compound & space group & method & result \\
\hline
Cu4Hg2SiGeS4Se4 & P1 & MACE-MPA-0 (machine-learned potential) & formation energy -0.31 eV/atom \\
Cd3Zn3Se2Te4 & No. 156 & DD-PBE0 & computed widest gap near the Fermi level 1.048 eV; computed gap between filled and empty levels 1.048 eV \\